Computed values

We ran hybrid DFT (HSE06) on GaSiO₃ (P2₁) and found that its theoretical VBM–CBM gap is 1.66 eV.